Simulation summary

The solute Mo on the (111) surface of Cu (Fm-3m) (unreconstructed, with the A step (close-packed, with a square microfacet), on the vicinal (557) surface with terraces 12.4 Å wide, one Mo per 7.6 Å of step, with Mo as an adatom on the terrace, in an hcp hollow) was studied in PBEsol, where its local magnetic moment on Mo equals 3.4 Bohr magnetons.
Within PBEsol, molybdenum as a solute on the (0001) face of Ru (P6₃/mmc, No. 194) (Mo substituting for a surface Ru atom at the foot of the close-packed A step (square microfacet), one per 8.1 Å of step, unreconstructed vicinal (011̄9) surface, alternating A and B steps, mean terrace width 10.5 Å) is found to have a local magnetic moment on Mo of 0.0 Bohr magnetons.